Task: estimate the PBEsol (partly with r²SCAN force constants) + T-matrix result for substitutional tantalum on the gallium site in Ga1 P1 (neutral defect with 2 unpaired electrons) (remark: not checked against measurements; leaves out scattering by the defect's spin or reorientation; from a small supercell, whose images affect the defect strongly).
Answer: lowest resonant phonon-scattering frequency (sharp or broad, from the scattering phase shifts) 2.1 THz

Task: estimate the r²SCAN+rVV10 result for polar orthorhombic (Pca21) Hf0.5Zr0.5O2 with uncompensated vacancies on 1.56% of the O sites ((111) film at +2% biaxial strain, one quasi-random Hf16Zr16O63 cell, uniform polarization reversal with oxygen crossing the cation planes, through Pbcm) (remark: this method missed its lab check; real films switch at far lower fields).
Answer: intrinsic coercive field from the path's steepest slope (forward) 15.5 MV/cm and intrinsic coercive field from the path's steepest slope (backward) 16.1 MV/cm

Task: estimate the G0W0@ωB97X-D3(BJ)//ωB97X-D3(BJ) result for gaseous AlCl2(hmds) (name: (bis(trimethylsilyl)amido)dichloroaluminium) (remark: not checked against measurements).
Answer: binding energy of occupied level 8 (counted from the highest, with levels of like energy grouped) 12.2 eV, binding energy of occupied level 9 (counted from the highest, with levels of like energy grouped) 12.9 eV, binding energy of occupied level 10 (counted from the highest, with levels of like energy grouped) 13.2 eV, binding energy of occupied level 11 (counted from the highest, with levels of like energy grouped) 13.8 eV, binding energy of occupied level 12 (counted from the highest, with levels of like energy grouped) 14.1 eV and binding energy of occupied level 13 (counted from the highest, with levels of like energy grouped) 14.5 eV

Q: What does r²SCAN+rVV10 give for fluorinated α-Al2O3(0001), with 15.3 bridging F per nm² (1.37 nm² supercell)?
A: The highest occupied level of the slab's upper half (relative to vacuum) is -9.32 eV and the lowest unoccupied level of the slab's upper half (relative to vacuum) is -1.61 eV.

Q: What does r²SCAN+rVV10//rev-vdW-DF2 give for cyclo[C(CH3)(NCH3)N(CH3)SiH2]* → cyclo[C(CH3)(NCH3)N(CH3)SiH]* + H* on the Ni/Si-terminated NiSi(010) surface (axes b < a < c) (remark: not checked against measurements; a bond is so stretched that an adsorbate may be little more than its pieces)?
A: The reaction energy (each species adsorbed separately) is -0.73 eV.

Task: estimate the (RPA+rSE)@PBEsol//r²SCAN+rVV10 result for the reaction H(surface) + HBr(g) → Br(surface) + H2(g) on Ge(100)-(2×1):H (one H on each dimer atom) with 1.6 H per nm² replaced by Br (1.28 nm² supercell) (remark: r2SCAN+rVV10 missed its lab check on metals).
Answer: mean reaction energy (from zero up to this coverage) -0.94 eV

Q: What does r²SCAN on HSE06 geometries give for the sulfur–vacancy complex (S(O)–V(O)) in baddeleyite-type HfO2 (charge +1, spin 1/2, on the O site with 3 Hf at a mean 2.08 Å and the O site with 3 Hf at a mean 2.08 Å, about C1 symmetry, nucleus: Hf with 6 O at 2.03 to 2.24 Å and 1 S at 3.24 Å, 3.43 Å from the atom with the most spin) (remark: hardly checked against measurements for such a metal; the orbital term is left out, and may be large; the isotropic part lacks core polarization)?
A: The isotropic ¹⁷⁷Hf hyperfine coupling a is 127 MHz and the axial ¹⁷⁷Hf hyperfine coupling b (A∥ = a + 2b) is 8.90 MHz.

Q: What does HSE06-D3(BJ)//r²SCAN+rVV10 give for the reaction N-H* + V(NMe2)4 → N-V(NMe2)3* + HNMe2 (first ligand exchange) on β-Si3N4(0001), surface coverage 6.0 NH2 nm⁻² and 6.0 NH nm⁻² (1.50 nm² supercell) (remark: r2SCAN+rVV10 missed its lab check on barriers)?
A: The activation barrier (from the adsorbed state) is 1.45 eV, the transition-state energy (relative to the separated reactants) is 0.76 eV and the reverse barrier (from the adsorbed products) is 0.19 eV.

Task: estimate the DD-PBE0 on HSE06 geometries result for the tin–chromium complex (Sn(Si)–Cr(i)) in Si (charge +1, spin 5/2, about C2v symmetry, nucleus: Cr with 9 Si at 2.48 to 2.78 Å and 1 Sn at 2.84 Å, part of the defect and with the most spin) (remark: not checked against measurements).
Answer: quadrupole coupling eQVzz/h of ⁵³Cr 1.48 MHz

Q: What does DD-PBE0 on HSE06 geometries give for Hg on Si's site in 4H-SiC (P63mc) (4H polytype, charge +1, spin 3/2, on the hexagonal site of Si, about C3v symmetry, nucleus: C with 4 Si at 1.88 to 1.89 Å, 2.87 Å from the atom with the most spin, mean of 6 alike)?
A: The isotropic ¹³C hyperfine coupling a is 3.49 MHz, the axial ¹³C hyperfine coupling b (A∥ = a + 2b) is 2.16 MHz and the net spin on the atom (in its Voronoi cell) is 0.058 electrons.

Task: estimate the ωB97M-V//r²SCAN+rVV10 result for AsH3 adsorbed on NH2/NH3-terminated GaN(0001), 3 NH2 and 1 NH3 per 4 top Ga atoms (molecularly adsorbed at 0.95 per nm²) (remark: not checked against measurements; the slab has an unscreened polarization field).
Answer: adsorption energy (negative if bound) -0.24 eV

Task: estimate the RPBE on r²SCAN+rVV10 geometries result for a shorted capacitor of polar (Pca21) Hf0.5Zr0.5O2 (001) between HfN(110) electrodes (8 cation planes thick, ordered alloy, rock-salt HfN strained to fit the film, abrupt single-domain model, polarization counted from cubic fluorite) (remark: the same calculation in HSE06 missed its lab check; the electrode is strained by up to 5.1%; a band edge may be pinned at the Fermi level; electrons in the film probably pin an interface's barrier).
Answer: electron barrier (interface that the polarization points away from) 0.71 eV, electron barrier (interface that the polarization points toward) 0.21 eV, hole barrier (interface that the polarization points away from) 3.41 eV and hole barrier (interface that the polarization points toward) 3.91 eV

Q: What does r²SCAN+rVV10 give for the reaction N-H* + WF6 → N-WF5* + HF (first ligand exchange) on NH2-terminated α-cristobalite SiO2(101) (4.9 groups per nm²) (cell area 1.63 nm²) (remark: this method missed its lab check on barriers; the surface is metastable, as it has a lower form)?
A: The activation barrier (from the adsorbed state) is 0.68 eV, the transition-state energy (relative to the separated reactants) is -0.25 eV, the reverse barrier (from an intermediate) is 0.47 eV and the overall barrier (largest rise from any state to a later one, desorption included) is 1.24 eV.

Q: What does r²SCAN+rVV10 give for a single Cu adatom on one layer of pseudomorphic Ru on Mo(110) (remark: not checked against measurements; a lower route may have been missed; the added element's arrangement is assumed)?
A: The hopping diffusion barrier in the easiest direction is 0.614 eV.

Q: What does harmonic transition-state theory on rev-vdW-DF2 give for the reaction Cu(CH3NC(CH3)NCH2)* → Cu* + CH3NC(CH3)NCH2* on Al/Cu-terminated η2-CuAl(001) (axes b < c < a) (remark: this method missed its lab check on barriers)?
A: The log10 of the forward rate constant in s⁻¹ (200 °C) is 6.2, the log10 of the forward rate constant in s⁻¹ (300 °C) is 7.4, the log10 of the forward rate constant in s⁻¹ (400 °C) is 8.2 and the log10 of the backward rate constant in s⁻¹ (300 °C, per site at unit coverages) is 5.7.

Task: estimate the hybrid DFT (HSE06) result for the silicon–hydrogen complex (Si(In)–H(i)) in In1 P1 (ground-state configuration in each charge state).
Answer: change in formation energy at a hydrostatic volume change of -1.5% (charge 0) -92 meV, change in formation energy at a hydrostatic volume change of +1.5% (charge 0) 83 meV, change in formation energy at -2% biaxial strain in the (001) plane in the most favourable orientation (charge 0) -112 meV, change in formation energy at +2% biaxial strain in the (001) plane in the most favourable orientation (charge 0) 104 meV, change in formation energy at -1% strain under uniaxial stress along [110] in the most favourable orientation (charge 0) -30 meV and change in formation energy at +1% strain under uniaxial stress along [110] in the most favourable orientation (charge 0) 22 meV

Task: estimate the DD-PBE0 result for missing oxygen atom in amorphous In-Ta oxide with an In-to-Ta atomic ratio of 5:1 (EF − E_CBM = 0, Δμ = 0 with respect to ½O2) (remark: a learned potential made the glass; not checked against measurements; single trapped electrons weren't searched, and may be lower in hybrids; some of its traps are shallow in r2SCAN, and may ionise in a larger cell; at some sites another trap is over 1 eV lower).
Answer: standard deviation over sites of the formation energy (charge 0) 0.63 eV

Q: What does HISS give for a V_O–N complex near the m-HfO2(001)/a-SiO2 interface (located in the monoclinic-phase HfO2, 1.5 Å off interface #1) (remark: one site in one model; a lower state of another sort isn't counted; not checked against measurements)?
A: The passivation reaction energy (negative if exothermic) exchanging atoms with N2 molecules (Fermi level at mid-gap of monoclinic HfO2) is -0.17 eV and the passivation reaction energy (negative if exothermic) from NH3, releasing 3/2 H2 (Fermi level at mid-gap of monoclinic HfO2) is 1.06 eV.

Task: estimate the r²SCAN+rVV10//rev-vdW-DF2 result for H transfer to the surface (SiH3Cl* → SiH2Cl* + H*) on the Si-terminated (112) slab of tetragonal MoSi2 with a preadsorbed Mo layer of 19.4 atoms nm⁻² (supercell area of 1.24 nm²) (remark: the same calculation in rev-vdW-DF2 missed its lab check on clean surfaces' barriers; the path may rise further; only an estimate, as no saddle converged).
Answer: energy of the transition state relative to the gas-phase reactant -0.79 eV

Task: estimate the r²SCAN with HSE06 band edges result for substitutional oxygen on the arsenic site in Al3 As4 In1 (P-43m, no. 215) (ordered alloy, under the most favorable growth conditions for the defect, Δμ_O = -5.2 eV and Δμ_As = -0.78 eV relative to the elemental phases) (remark: not checked against measurements).
Answer: formation energy with Fermi level at valence band top (charge +1) 2.06 eV, formation energy with Fermi level at valence band top (charge 0) 3.26 eV, formation energy with Fermi level at valence band top (charge -1) 4.14 eV and formation energy with Fermi level in mid gap 3.07 eV

Task: estimate the DFT (r2SCAN) result for an O atom (bonded to 2 In and 1 Ga; 3.35 Å from the defect) at an O vacancy (charge +2; the missing O was bonded to 1 In and 2 Ga; nearest metals Ga at 1.9 Å, Ga at 2.3 Å, In at 2.5 Å, In at 3.0 Å and Ga at 3.2 Å) in amorphous indium gallium zinc oxide with an atomic ratio of In:Ga:Zn = 2:3:1 (remark: not checked against measurements; a learned potential made the glass; without the cell's charged background, about 0.2 eV higher per unit of positive charge; with the core hole its sign may differ).
Answer: initial-state O 1s binding-energy shift (relative to its element's mean in the defect-free film) -0.51 eV and initial-state O 1s binding-energy shift (relative to the same atom without the defect) -0.21 eV

Task: estimate the transition-state theory on RPBE with r²SCAN+rVV10's prefactor result for an isolated Cu adatom on Al(111) under 3% biaxial compressive strain (remark: not checked against measurements; the prefactor is assumed, and may be tenfold off).
Answer: rate per path of exchange with a surface atom (25 °C) 3400 s⁻¹, rate per path of exchange with a surface atom (100 °C) 200000 s⁻¹, rate per path of exchange with a surface atom (250 °C) 2.1e+07 s⁻¹ and rate per path of exchange with a surface atom (400 °C) 2.8e+08 s⁻¹

Task: estimate the DFT (PBEsol) result for diffusion of S along the coincidence interface between Ir(111) and Ti-terminated TiN(111) (near-coincidence 16:13 cell, rotated through 13.9°, TiN layer under 0.8% and 0.8% in-plane strain) (remark: the same calculation in r2SCAN missed its lab check; an idealized interface).
Answer: segregation energy from its most stable site in bulk Ir (negative if bound) -1.08 eV

Q: What does DD-PBE0 on HSE06 geometries give for Si on Al's site next to a vacancy of Al in wurtzite AlN (P63mc) (charge -1, spin 1/2, about C1 symmetry, nucleus: Si with 4 N at 1.68 to 1.81 Å, part of the defect, 5.02 Å from the atom with the most spin)?
A: The net spin on the atom (in its Voronoi cell) is 0.000 electrons.